DFT results

PBE0-D3(BJ)//ωB97X-D3(BJ) run on EI fragmentation FeH(CO) + e⁻ → [CO]⁺ + FeH + 2e⁻ (gas phase) (remark: not checked against measurements) finished: thermochemical threshold energy at 0 K = 15.57 eV
PBEsol ΔSCF on r2SCAN+rVV10 geometries run on adsorbate-free Mo(110), C atom (in CH3; bonded to 3 H, and to 3 Mo of the surface; one of 2 alike) of reacted GaMe3 (split into CH3Ga (on Mo) and 2 × CH3 (on Mo)), coverage 0.89 per nm² (remark: its lab check passed, but had no case like this; other products may be lower) finished: core-level C 1s binding energy (from the Fermi level, calibrated to one measured line) = 284.24 eV
PBEsol run on Zn substituting for Si at the (011) twin boundary in C54 TiSi2, one solute atom per 1.13 nm², with a the shortest axis and c the longest (remark: not checked against measurements; the fracture surfaces are metastable) finished: Rice-Wang change in the work of separation per solute atom (negative if embrittling) (solute at its most stable site on either fracture surface) = -0.73 eV
LAK on r2SCAN geometries run on amorphous In-Ga oxide (In:Ga = 2:1), O atom (bonded to 4 In; 2.94 Å from the defect) at an O vacancy holding two H (charge +2; as one H on metal and a hydroxyl; the missing O was bonded to 4 In; nearest metals In at 2.1 Å, In at 2.2 Å, In at 2.3 Å, In at 2.6 Å and In at 3.6 Å) (remark: such values missed their lab check; a learned potential made the glass; the sign means little, as η is near 1) finished: quadrupole coupling C_Q of ¹⁷O = -1.72 MHz
r2SCAN+rVV10 on rescaled rev-vdW-DF2 geometries run on Co/Si-terminated CoSi(100) with one Co atom 0.9 Å below the surface replaced by W (remark: the same calculation in rev-vdW-DF2 missed its lab check on pure metals; the slab may have a lower magnetic state) finished: segregation energy (from the like site 4.3 Å deep, negative if this site is favored) = -1.08 eV
r2SCAN + T-matrix and Boltzmann transport run on indium phosphide (InP), substitutional Hf on the In site, charge +1, no free-carrier scattering, 1e20 defects/cm³ (remark: this method missed its lab check on dopants that give free carriers) finished: mean phonon-defect scattering rate from the mass change alone (0.5 THz) = 0.017 ns⁻¹, mean phonon-defect scattering rate from the mass change alone (1 THz) = 0.50 ns⁻¹, mean phonon-defect scattering rate from the mass change alone (1.5 THz) = 11 ns⁻¹, mean phonon-defect scattering rate from the mass change alone (2 THz) = 19 ns⁻¹, mean phonon-defect scattering rate from the mass change alone (3 THz) = 10 ns⁻¹
B2GP-PLYP-D3(BJ)//ωB97X-D3(BJ) run on gas-phase ion-pair formation e⁻ + WCl5(NHMe) → WCl4(NHMe)⁺ + Cl⁻ + e⁻ (remark: not checked against measurements) finished: thermochemical threshold energy at 0 K = 6.70 eV
HSE06 ΔSCF on r2SCAN+rVV10 geometries run on (2×1)-reconstructed Si(100) surface with one Si–OH and one Si–H per dimer, all Si–OH on the same side of the row, surface O atom (bonded to H and Si, and to Ga of the adsorbate; donating an H bond to O; level with the adsorbate-free surface's top heavy atom) beside intact adsorbed GaMe3, coverage 0.85 per nm² (remark: its lab check passed, but had no case like this) finished: core-level O 1s binding energy (from the vacuum level of the adsorbate-free surface, calibrated to one measured line) = 536.91 eV
PBEsol on rescaled r2SCAN geometries run on cobalt disilicide (CoSi2) in Fm-3m, cubic, free-standing (111) slab, 3.99 nm thick,, 39 atomic layers, both faces Si-terminated and cut 0.77 Å above the next Co layer (remark: not checked against measurements) finished: excess energy over the bulk crystal (0 K) = 0.068 eV/atom, excess energy per nominal surface area (0 K) = 1.73 J/m²
r2SCAN-D4//PBE0-D3(BJ) run on the gas-phase reaction Si(NEt2)4 + H2S → Si(NEt2)3(SH) + HNEt2 (remark: not checked against measurements; the barrier from the reactants' complex may be much higher) finished: activation enthalpy at 298 K (one step, from separated reactants) = 171.7 kJ/mol
HSE06 ΔSCF on r2SCAN geometries run on zinc oxide (ZnO), substitutional As on the O site, charge -1, atom: As with 4 Zn at 2.28 to 2.29 Å, part of the defect (remark: such values missed their lab check) finished: core-level As 3d binding-energy shift (relative to As on Zn's site at charge +3) = -8.03 eV
harmonic transition-state theory on r2SCAN+rVV10//rev-vdW-DF2 run on step H2O* + Cl* → HCl* + OH* on the Ru/Si-terminated (110) facet of RuSi in the CsCl structure (remark: the same calculation in rev-vdW-DF2 missed its lab check on barriers) finished: log10 of the forward rate constant in s⁻¹ (200 °C, per site at unit coverages) = 6.8, log10 of the forward rate constant in s⁻¹ (300 °C, per site at unit coverages) = 7.9, log10 of the forward rate constant in s⁻¹ (400 °C, per site at unit coverages) = 8.7, log10 of the backward rate constant in s⁻¹ (300 °C, per site at unit coverages) = 12.5
r²SCAN run on amorphous In-Ga-Zn-O (In:Ga:Zn = 2:1:1), Zn atom (neighbours O at 1.89, 1.96, 1.97 and 2.04 Å; nearest metal In at 3.05 Å), defect-free, quenched sample 7 (remark: not checked against measurements; a learned potential made the glass) finished: initial-state Zn 1s binding-energy shift (relative to its element's mean in the defect-free film) = -0.38 eV
LAK on r2SCAN geometries run on amorphous oxide of Ga and Zn in the atomic ratio 5:1, O atom (bonded to 2 Ga and 1 Zn; to 3 Ga and 1 Zn without the defect; 2.33 Å from the defect) at an O vacancy holding one H (charge -1; as H on metal; the missing O was bonded to 2 Ga and 2 Zn; nearest metals Ga at 1.4 Å, Ga at 1.7 Å, Ga at 2.1 Å, Ga at 3.0 Å and Ga at 3.6 Å) (remark: such values missed their lab check; a learned potential made the glass; metals trap two of the electrons, and in HSE06 such forms are almost never as stable as charge +1) finished: quadrupole coupling C_Q of ¹⁷O = 4.92 MHz
optB88-vdW//r2SCAN+rVV10 run on a-TiO2 with a surface OH coverage of 4.1 per nm², reaction [C5H7O2]* + HfCl4 → Cl* + [C5H7O2]HfCl3* at a full inhibitor layer of acetylacetone (enol) (bound by Hacac + OH* → C5H7O2* + H2O; 2.0 per nm²), less one molecule per cell,, 1.46 nm² cell (remark: not checked against measurements; from a constrained structure, not a true saddle; one patch of a glass that a learned potential made) finished: transition-state energy (relative to the separated reactants) = -1.09 eV, activation barrier (from the adsorbed state) = 0.56 eV
ωB97X-D3(BJ) run on gaseous BMe, name: methylboron finished: Hirshfeld charge on the B atom = 0.00 e, Hirshfeld charge on the methyl ligand = 0.00 e
RPBE run on a 3-atom Cu cluster on bare RuAl(110), lowest form found, unreacted with the surface (remark: the same calculation in r2SCAN+rVV10 missed its lab check) finished: binding energy per atom against isolated adatoms (positive if bound) = 0.14 eV, energy to detach one atom as an isolated adatom = 0.19 eV, energy per atom relative to the bulk metal = 0.22 eV, binding energy per atom against free atoms (positive if bound) = 2.82 eV
DD-r2SCAN run on 4H-silicon carbide, pair made of substitutional P on the C site and substitutional O on the C site, in its lowest form at each charge (remark: the pair may not be bound; its two charges lie on unlike sites or axes; not checked against measurements) finished: transition level above valence band (+3/+1) = 1.40 eV, pressure coefficient of the transition level's height above the valence band (+3/+1) = 6 meV/GPa, pressure coefficient of the transition level's depth below the conduction band (+3/+1) = -3 meV/GPa
HSE06-D3(BJ)//r2SCAN+rVV10 run on bulk CuCl2 in C2/m, etch reaction CuCl2(s) + 2 Hacac(g) → Cu(acac)2(g) + 2 HCl(g) (remark: only r2SCAN+rVV10 has a lab check's verdict) finished: overall reaction energy per atom removed = 1.75 eV
HSE06 run on tetragonal BaTiO3 in P4mm, interstitial B (remark: the perfect host is probably unstable at 0 K) finished: distance from the B atom to its nearest neighbour, O (charge +3) = 1.36 Å
scalar-relativistic Hartree-Fock run on isolated system of one neutral palladium atom and one neutral thallium atom, lowest electronic state found, classical scattering by the repulsive part of the potential, by centre-of-mass energy (remark: not checked against measurements) finished: momentum-transfer cross section (at 100 eV) = 5.79 Å², momentum-transfer cross section (at 300 eV) = 3.75 Å², momentum-transfer cross section (at 1000 eV) = 2.15 Å², momentum-transfer cross section (at 3000 eV) = 1.21 Å²
scalar-relativistic ωB97M-V run on isolated system of one neutral technetium atom and one neutral cadmium atom, lowest electronic state found, relative to the separate atoms (remark: not checked against measurements) finished: interaction energy (0.8 Å apart) = 577.6 eV, interaction energy (0.9 Å apart) = 348.7 eV, interaction energy (1 Å apart) = 219.1 eV, interaction energy (1.1 Å apart) = 142.1 eV, interaction energy (1.2 Å apart) = 94.27 eV, interaction energy (1.3 Å apart) = 63.29 eV
LDA + Kubo-Greenwood on PBEsol geometries run on rhodium (Rh) in Fm-3m, cubic, H atoms dispersed at random in the lattice interstices, 5.8 per 100 lattice sites, atoms at rest, averaged over directions (remark: not checked against measurements; the extrapolation to zero broadening is over 20% unsure; may be somewhat high, as the method gives the perfect crystal a resistivity too) finished: residual resistivity = 1.3 μΩ cm, residual resistivity per defect concentration = 0.23 μΩ cm per % of sites
r2SCAN+rVV10 run on wurtzite GaN with Si on 6.25% of the cation sites and compensating vacancies on 2.08% of the cation sites, stress-free, one quasi-random Ga44Si3N48 cell (remark: this method missed its lab check) finished: optical permittivity perpendicular to c = 5.29, optical permittivity along c = 5.45
r2SCAN-D4//ωB97X-D3(BJ) run on gas-phase dissociative electron attachment e⁻ + ReO(NMe2) → Re(NMe2) + O⁻ (remark: not checked against measurements) finished: thermochemical threshold energy at 0 K = 5.92 eV
optB88-vdW//rev-vdW-DF2 run on decomposition of surface-bound Al(CH3)3 to surface-bound Al(CH3)2 and CH3 on aluminum-terminated Al3Ti(110) (remark: this method puts whole depositions too far uphill) finished: reaction energy (each species adsorbed separately) = -0.13 eV
rev-vdW-DF2 run on vertical heterostructure of MoS2, WS2 and MoS2 monolayers stacked AbA CaC AcA from the bottom up, sites lettered from the bottom, anions in capitals, strained to a common lattice (remark: not checked against measurements) finished: lattice constant = 3.166 Å, interlayer binding energy (per interface) = 22.61 meV/Å², electrostatic potential step (vacuum above minus below) = 62.7 mV, out-of-plane 2D polarization (positive upward) = 0.555 pC/m
r2SCAN-D4//ωB97X-D3(BJ) run on gaseous ClO⁺, triplet, cation of: chlorine monoxide (remark: the singlet is spin-contaminated, so the true gap is probably about twice this) finished: electronic energy of the singlet relative to the triplet = 0.45 eV
transition-state theory on optB88-vdW//r2SCAN+rVV10 run on bare Pt(111), reaction Mo(NMe2)4 → C8H23MoN4* + H* (by C-H scission; Mo(NMe2)4 = tetrakis(dimethylamido)molybdenum), 1.07 nm² cell, gas at 10 Pa (remark: r2SCAN+rVV10 missed its lab check on sticking probabilities; assumes that the H is carried off; its electronic state is in doubt; with estimated vibrations) finished: log10 of the net rate per site in s⁻¹, ignoring competing reactions (150 °C) = 4.2, log10 of the net rate per site in s⁻¹, ignoring competing reactions (250 °C) = 4.1, log10 of the net rate per site in s⁻¹, ignoring competing reactions (350 °C) = 4.1, log10 of the net rate per site in s⁻¹, ignoring competing reactions (450 °C) = 4.1
HSE06 on r2SCAN geometries run on amorphous In-Ga-Zn-O (In:Ga:Zn = 2:1:2), Zn atom (bonded to 4 O; 3.17 Å from the defect) at an O vacancy (charge +2; the missing O was bonded to 2 In, 1 Ga and 1 Zn; nearest metals Zn at 2.0 Å, Ga at 2.4 Å, In at 2.4 Å, In at 2.4 Å and Zn at 3.2 Å) (remark: such values missed their lab check; a learned potential made the glass; includes a lasting rearrangement of the glass) finished: quadrupole coupling C_Q of ⁶⁷Zn = 28.4 MHz
HSE06 at r2SCAN's lattice run on monoclinic hafnium oxide in P21/c, monoclinic, pair made of substitutional C on the O site and substitutional C on the O site, charge -2, at a 4-fold site of O and a 3-fold site of O, C1 symmetry, local vibrational mode: the 2nd highest of 2 (remark: its lab check passed, but had no case like this; may lie within the host's longitudinal optical band) finished: harmonic wavenumber = 837 cm-1
r2SCAN with semicore states run on amorphous In-Ga-Zn-O (In:Ga:Zn = 5:1:3), O atom (bonded to 4 In at 2.13 to 2.30 Å), defect-free, quenched sample 2 (remark: such values missed their lab check; a learned potential made the glass) finished: quadrupole coupling C_Q of ¹⁷O = -2.77 MHz